crystal & system & method & remark & result \\
\hline
the reaction HCOOH* → COOH* + H* on Ir(111) precovered with 3.9 CO per nm² & 1.03 nm² cell & harmonic transition-state theory on r²SCAN+rVV10//rev-vdW-DF2 & the same calculation in rev-vdW-DF2 missed its lab check on clean surfaces' barriers; any barrier to entering the layer is left out & log10 of the reactive sticking coefficient at 300 °C, neglecting site blocking by the layer -2.5 \\
elementary step HI_ad → H_ad + I_ad on the Mo(110) surface in the presence of 2.7 coadsorbed CH$_2$CHCH$_2$ per nm² & 1.12 nm² cell & harmonic transition-state theory on rev-vdW-DF2 & this method missed its lab check on clean surfaces' barriers; any barrier to entering the layer is left out & log10 of the reactive sticking coefficient at 300 °C, neglecting site blocking by the layer 0.0 \\
MoF$_6$* → MoF$_5$* + F* on tetragonal MoSi$_2$(112), Si-terminated, 6.5 CH$_3$ nm⁻² precoverage & 1.24 nm² cell & harmonic transition-state theory on rev-vdW-DF2 & this method missed its lab check on clean surfaces' barriers; the layer has a lower arrangement that the search missed; the saddle has no imaginary mode on a rigid slab; the surface itself rearranges; the layer rearranges into a higher form than its reference, and a lower one may exist; may include a further rebuilding of the surface; any barrier to entering the layer is left out; the saddle is mainly another motion than the bond's breaking; may be too fast, as any rise to the separated fragments isn't counted & log10 of the reactive sticking coefficient at 300 °C, neglecting site blocking by the layer -0.2 \\
N$_2$H$_4$(ads) → NH$_2$NH(ads) + H(ads) on Ru(10$\bar{1}$5) at a PhEt precoverage of 1.8 nm⁻² & 1.69 nm² cell, PhEt: ethylbenzene & harmonic transition-state theory on optB88-vdW//rev-vdW-DF2 & the same calculation in rev-vdW-DF2 missed its lab check on clean surfaces' barriers; any barrier to entering the layer is left out & log10 of the reactive sticking coefficient at 300 °C, neglecting site blocking by the layer 0.0 \\
CH$_3$CH(CH$_3$)OH(ads) → CH$_3$CH(CH$_2$)OH(ads) + H(ads) on Rh(111) at a F precoverage of 9.9 nm⁻² & 1.01 nm² cell & harmonic transition-state theory on rev-vdW-DF2 & this method missed its lab check on clean surfaces' barriers; any barrier to entering the layer is left out; may be too fast, as any rise to the separated fragments isn't counted & log10 of the reactive sticking coefficient at 300 °C, neglecting site blocking by the layer 0.0 \\
dissociation of adsorbed Ni(CO)$_4$ into adsorbed Ni(CO)$_3$ and CO on mixed Ni/Si-terminated NiSi(111) precovered with 7.8 nickel atoms per nm² & 1.16 nm² cell & harmonic transition-state theory on r²SCAN+rVV10//rev-vdW-DF2 & the same calculation in rev-vdW-DF2 missed its lab check on clean surfaces' barriers; the saddle is mainly another motion than the bond's breaking; may be too fast, as any rise to the separated fragments isn't counted & log₁₀ of the surface reaction probability per collision from the gas phase at 300 °C 0.0 \\
splitting of surface-bound SiH$_2$Cl$_2$ into surface-bound SiHCl$_2$ and one hydrogen adatom on the Si termination of C54-TiSi$_2$(111) precovered with N(CH$_3$)$_2$ at an areal density of 3.7 nm⁻² & 1.36 nm² cell & harmonic transition-state theory on r²SCAN+rVV10//rev-vdW-DF2 & the same calculation in rev-vdW-DF2 missed its lab check on clean surfaces' barriers; the layer rearranges into a higher form than its reference, and a lower one may exist; any barrier to entering the layer is left out & log10 of the reactive sticking coefficient at 300 °C, neglecting site blocking by the layer -4.6 \\
H transfer to the surface (SiH$_3$CH$_3$* → SiH$_2$CH$_3$* + H*) on the Si-terminated (112) slab of tetragonal WSi$_2$ with a preadsorbed W layer of 18.5 atoms nm⁻² & 1.24 nm² cell & harmonic transition-state theory on optB88-vdW//rev-vdW-DF2 & the same calculation in rev-vdW-DF2 missed its lab check on clean surfaces' barriers; the barrier may be far too high, as the path may not begin at the reactant's lowest pose; the layer is metastable; the barrier may be far too high, as the top wasn't joined to the reactant; no saddle, as the path falls straight to the products & log₁₀ of the surface reaction probability per collision from the gas phase at 300 °C 0.0 \\